Calculated properties

| Compound | Symmetry | Method | Magnetization M [μB/atom] |
|---|---|---|---|
| As6 Pd1 Ru1 | Pn-3 | r²SCAN | 0.00 |